At the GGA-PBEsol level, the neutral manganese vacancy (next to 4 As and 4 Mn) in cubic FeMn₂As in F-43m (32-atom cell) (remark: doubtful) shows a DOS near E_F (about ±0.4 eV) of 0.712 states/eV per atom, a near-E_F spin polarization of 72.86 %, a net spin magnetic moment per cell of 23.02 Bohr magnetons and a maximum site-projected spin moment of 2.882 Bohr magnetons.